Computed values

Within r²SCAN+rVV10, Ti15S28 in P312 is found to have a sliding energy barrier of 0.18 meV Å⁻² and an interlayer sliding barrier (at the harder gap if there are two) of 0.18 meV Å⁻².
Within rev-vdW-DF2, MoS$_2$ (moly disulfide) in #190 is found to have a sliding energy barrier of 0.17 meV Å⁻² and an interlayer sliding barrier (at the harder gap if there are two) of 0.17 meV Å⁻².
Sc$_6$VTe$_7$I$_7$ in #155 was studied in r²SCAN+D4, where its sliding energy barrier equals 0.21 meV Å⁻² and its interlayer sliding barrier (at the harder gap if there are two) equals 0.26 meV Å⁻².
Within r²SCAN+D4, Bi2Te3 in P-3m1 is found to have a sliding energy barrier of 2.27 meV Å⁻² and an interlayer sliding barrier (at the harder gap if there are two) of 2.27 meV Å⁻².